Computed values

1. As1 Ir1 O5 (Pnna, #52): r2SCAN+rVV10 net magnetic moment 0.04 μB/atom
2. B2 Be1 O4 (R-3, #148): DFT-PBEsol net magnetic moment 0.00 μB/atom